First-principles data

* monoclinic WO3 [P21/c], at 300 K: r2SCAN lattice thermal conductivity along the a axis 10 W/mK, κ_L along b 5.9 W/mK, lattice part of the thermal conductivity along c 7.3 W/mK
* HgO3V [No. 2], evaluated at temperature T = 300 K: r²SCAN+rVV10 lattice thermal conductivity along the a axis 3.5 W/mK, κ_L along b 1.3 W/mK, lattice part of the thermal conductivity along c 1.7 W/mK
* GaLi3O5Si [No. 33], evaluated at temperature T = 600 K: r2SCAN κ_ph 5.3 W/mK, lattice contribution to thermal conductivity in the isotopically pure limit 5.3 W/mK, lattice thermal conductivity at a grain size of 100 nm 4.0 W/mK, lattice thermal diffusivity (D_lat) 1.4 mm²/s, ρc_v 3.64 MJ/(m³ K), anharmonic phonon line width in % of frequency (heat-capacity-weighted average) 3.0
* MnMo2O8 [P-1], at 300 K: r²SCAN+U+rVV10 κ_ph 9.0 W/mK, lattice contribution to thermal conductivity in the isotopically pure limit 9.1 W/mK, lattice thermal conductivity at a grain size of 100 nm 5.6 W/mK, lattice thermal diffusivity (D_lat) 3.8 mm²/s, ρc_v 2.33 MJ/(m³ K), anharmonic phonon line width in % of frequency (heat-capacity-weighted average) 1.4
* ZrVSi2O7 [C2], at 600 K: r²SCAN+U κ_ph 3.6 W/mK, lattice contribution to thermal conductivity in the isotopically pure limit 3.6 W/mK, lattice thermal conductivity at a grain size of 100 nm 2.9 W/mK, lattice thermal diffusivity (D_lat) 1.2 mm²/s, ρc_v 3.10 MJ/(m³ K), anharmonic phonon line width in % of frequency (heat-capacity-weighted average) 4.5
* Y2NiRhO6 [P21/c], at 300 K: r²SCAN+U lattice thermal conductivity along the a axis 5.4 W/mK, κ_L along b 6.1 W/mK, lattice part of the thermal conductivity along c 5.2 W/mK
* BCrO4Pb [No. 62], evaluated at temperature T = 300 K: r²SCAN+U lattice thermal conductivity along the a axis 4.6 W/mK, κ_L along b 9.7 W/mK, lattice part of the thermal conductivity along c 6.7 W/mK
* VFeRuAl [F-43m], at 600 K: r2SCAN κ_ph 20 W/mK, lattice contribution to thermal conductivity in the isotopically pure limit 21 W/mK, lattice thermal conductivity at a grain size of 100 nm 14 W/mK, lattice thermal diffusivity (D_lat) 6.2 mm²/s, ρc_v 3.23 MJ/(m³ K), anharmonic phonon line width in % of frequency (heat-capacity-weighted average) 0.63